Calculated properties

gaseous Hf(OMe), name: methoxohafnium
functional: r2SCAN-D4//ωB97X-D3(BJ)
remark: not checked against measurements
vertical ionization energy: 6.22 eV
adiabatic ionization energy: 6.10 eV

native oxide of Co metal (wurtzite CoO(0001) model, 5.7 bridging OH groups per nm²), pyridine adsorbed, cell footprint 1.40 nm²
functional: r2SCAN+rVV10
remark: includes a rearrangement of the surface
shortest distance from the molecule's N to the surface's Co: 2.03 Å
shortest distance from the molecule's N to the surface's H: 2.39 Å
net Bader charge of the adsorbed molecule: 0.00 e

the gas-phase dissociation SnH(NH2)2 → SnH(NH2) + NH2
functional: r2SCAN-D4//ωB97X-D3(BJ)
remark: not checked against measurements
bond dissociation energy at 0 K: 1.61 eV

Ta(NtBu)(NEt2)3 adsorbed on Ru(0001), with a full layer of H in fcc hollows, molecularly adsorbed at 0.63 per nm²
functional: r2SCAN+rVV10
remark: at best metastable, as a reacted form is lower in r2SCAN+rVV10
net Bader charge on the adsorbate: 0.08 e
work function change on adsorption: -0.62 eV

lone zirconium adatom on suspended monolayer 1H-WS2 with one W and three of its coordinating S atoms missing, cut from the upper surface
functional: r2SCAN+rVV10
remark: this method missed its lab check
binding energy (at its deepest site, against the free atom, positive if bound): 8.34 eV
energy relative to bulk Zr (at its deepest site): -2.39 eV
energy relative to an adatom on the pristine sheet (at its deepest site): -6.12 eV

gas-phase dissociative electron attachment e⁻ + HfPhCl3 → HfCl3 + Ph⁻
functional: PBE0-D3(BJ)//ωB97X-D3(BJ)
remark: not checked against measurements
thermochemical threshold energy at 0 K: 2.84 eV

H2O adsorbed on O-precovered Rh(111) with 11.9 O atoms per nm², 1.01 nm² of surface per periodic cell
functional: optB88-vdW//rev-vdW-DF2
remark: the same calculation in rev-vdW-DF2 missed its lab check on clean surfaces
adsorption energy (negative if bound): -0.72 eV
change in adsorption energy from the clean surface (positive if weaker): -0.21 eV

splitting of surface-bound OH into adsorbed hydrogen and oxygen atoms on Al/Ir-terminated IrAl(110)
functional: rev-vdW-DF2
remark: not checked against measurements
reaction energy (each species adsorbed separately): -0.40 eV

the gas-phase dissociative electron attachment e⁻ + ReO2(OH) → ReO2 + OH⁻
functional: ωB97M-V//ωB97X-D3(BJ)
remark: not checked against measurements
thermochemical threshold energy at 0 K: 3.54 eV

indium gallium oxide (amorphous, 1 In per 2 Ga), metal with a share of the trapped electrons at an O vacancy holding one H (charge -1; with two electrons trapped on metals)
functional: HSE06 on r2SCAN geometries
remark: such values missed their lab check, which had only other elements; a learned potential made the glass; some sites may ionize in a larger cell; most sites are probably less stable than at charge +1
size of the quadrupole coupling C_Q of ¹¹⁵In (mean over 8 sites where that is In): 312 MHz
size of the quadrupole coupling C_Q of ¹¹⁵In (lowest of 8 sites where that is In): 190 MHz
size of the quadrupole coupling C_Q of ¹¹⁵In (highest of 8 sites where that is In): 517 MHz
scatter (1σ) of the size of the quadrupole coupling C_Q of ¹¹⁵In (over 8 sites where that is In): 107 MHz

1st TS for Ga-As cleavage with OH⁻(aq) as the etching species and the Ga(OH)2(H2O)-AsH2 cluster standing in for GaAs, 1 further explicit water, etchant at 1 mol/L, hydrolysis; at this point: Ga-O forms and Ga-As breaks
functional: B3LYP-D4/C-PCM
Ga-As distance (bond to the leaving group): 3.598 Å
magnitude of the imaginary frequency: 54 cm-1
Ga-O distance (forming bond): 2.006 Å
angle between the forming bond and the bond to the leaving group: 69 degrees

C2H6(ads) → 2 CH3(ads) on Mo(111)
functional: RPBE//rev-vdW-DF2
energy of the transition state relative to the gas-phase reactant: 2.24 eV